Calculated properties

the study of a defect in DD-RSH-CAM (with r2SCAN+rVV10's lattice and size correction) gives interstitial H in Tl2GeTeO6 [R3] a DD-RSH-CAM acceptor ionisation energy of the defect, measured from the valence band edge of 2.30 eV, a deepest defect level from the nearest band edge (DD-RSH-CAM) of 1.67 eV, a DD-RSH-CAM donor level of H_i below the conduction band minimum of 1.67 eV and an E_f(H_i⁺) at the VBM (DD-RSH-CAM, relative to H₂ gas) of -0.74 eV. r2SCAN+rVV10 gives SnPb₄TeS₄ [R3m] a net magnetization of 0.0 μB per atom. DFT (r2SCAN) predicts that Co₄La₃Si₄ [I4̄3m] has a largest atomic magnetic moment of 0.96 μ_B, a net magnetization of 0.00 T, a magnitude of the spin polarisation P at the Fermi energy of 0.00 % and an E(lowest non-FM order) − E(FM) of -55 meV per magnetic atom. DFT (r2SCAN) predicts that Ni₆Sm₃Sb₅ [Pmmn] has an E_form of -0.7 eV per atom. HSE06+D3 gives kesterite SnBeCu₂Se₄ a calculated band gap of 1.4 eV. HSE06 with spin-orbit coupling where it matters, averaged at 300 K, over all directions gives Ga₂AgAsSe₂ [Cc] (carriers: holes) a direction-averaged hole mass from HSE06 of 0.53 mₑ. DFT (r2SCAN) predicts that TaSr₂O₃N [Immm] has a net magnetization of 0.0 μB per atom. DFT (r2SCAN) gives an interstitial H atom in Ga₂Sr [P6/mmm] a binding energy for single-H insertion of 0.13 eV, a relaxation volume of one H interstitial of -0.6 Å3 and a difference in total cell magnetic moment (with minus without one interstitial H atom) of 0.00 μ_B. DD-RSH-CAM gives Al₂MgSiN₄ [Pmn2₁] a calculated E_g (DD-RSH-CAM) of 6.60 eV. r2SCAN+rVV10 predicts that HfPdF₆ [R3̄] has a shear modulus of 19 GPa and a modulus of elasticity in tension of 46 GPa. hybrid DFT (HSE06) predicts that γ-Er₂Si₂O₇ (remark: 4f levels left out) has a calculated band gap of 6.7 eV. r2SCAN+rVV10 gives La16MoPd15Sb32 [I-42m] a shear modulus of 31 GPa and a modulus of elasticity in tension of 82 GPa. r2SCAN+rVV10 gives BaSiO₃ [P2₁/c] a shear modulus of 36 GPa and a modulus of elasticity in tension of 93 GPa. hybrid DFT (HSE06) predicts that ordered MgTe₀.₂Se₀.₈ [I4̄] has a calculated direct band gap of 3.42 eV and a bandgap calculated with spin–orbit coupling (SOC) of 3.24 eV. optB86b-vdW gives Bi₄CaTe₇ [P3̄m1] a calculated band gap of 0.5 eV. r2SCAN+rVV10 gives URbI₆ [R3̄] a crystal density of 5.14 g/cm³, an E_hull (compound itself excluded from the hull) of -5 meV per atom and a cohesive energy of the solid of 3.08 eV per atom. DFT (r2SCAN) gives the (211) surface of L12 Pt3Pb [Pm-3m] a surface energy per unit area of 1.2 J/m^2. DFT (r2SCAN) predicts that the (121) surface of orthorhombic NiYO₃ has an adsorption energy of intact H₂ (r²SCAN) of -0.14 eV. DFT (r2SCAN) gives the (110) surface of AuY₂Ge [Amm2] a surface energy per unit area of 1.1 J/m^2. DFT (r2SCAN) gives Ga₂In₆PtO₈ [Fm3̄m] a net magnetization of 0.0 μB per atom. DD-RSH-CAM gives BeZnSi₂N₄ [I4̄] a calculated E_g (DD-RSH-CAM) of 5.60 eV. DFT (r2SCAN) gives the (101̄0) surface of Ga₂Co₂Ge [P3̄m1] (non-spin-polarized) a surface energy per unit area of 1.5 J/m^2. DFT (r2SCAN) gives Ga₂Sr₃O₆ [R3c] a cell volume per atom of 16 Å3/atom. r2SCAN+rVV10 predicts that Bi₂BaO₄ [C2/m] has an E_form of -1.9 eV per atom. DFT (r2SCAN) gives the (10-11) surface of LiTi3Rh4 [R-3m] a WF of 3.7 eV. DFT (r2SCAN) gives ordered SrZr₀.₂Ti₀.₈O₃ [R3̄m] a cell volume per atom of 12 Å3/atom. DFT (r2SCAN) predicts that SrCuO2 [Cmcm] has a crystal density of 5.34 g/cm³, an E_hull (compound itself excluded from the hull) of -10 meV per atom and a cohesive energy of the solid of 4.78 eV per atom. Experiment gives it a density of 5.32 g/cm³ (single crystal, X-ray density). band alignment in G0W0 (on r2SCAN's bands) predicts that the (001) surface of Ca2GeO4 [Imma] (remark: about 1.3 eV less on a face of like energy) has an IP (G0W0, most stable surface) of 7.77 eV and an E_vac − E_CBM (G0W0, most stable face) of 1.77 eV. DFT (r2SCAN) gives the (131) surface of TaTiSi [Fddd] a surface energy per unit area of 2.6 J/m^2. DFT (r2SCAN) gives calcite (CaCO₃) a high-frequency dielectric constant ε_∞ (r2SCAN) of 2.63. Experiment gives it an electronic permittivity of 2.683 (calcite, in the basal plane, extrapolated from visible refractive index, refractive index dispersion). r2SCAN+U predicts that CrZnP₂O₇ [P1̄] has a calculated band gap of 2.5 eV. HSE06 with spin-orbit coupling where it matters, averaged at 300 K, over all directions gives Ge3SiTe4 [Pmn21] a direction-averaged hole mass from HSE06 of 0.07 mₑ.